WC run on CaAu2GaGe (P4/nmm), (100) surface, 6.4 Å film (remark: doubtful: it includes the strain energy of another functional's geometry) finished: surface energy σ = 0.99 J m⁻²
rev-vdW-DF2 run on Sn4Ir3 (R-3m), (10-11) facet, d_slab = 3.6 Å finished: electron work function = 4.50 eV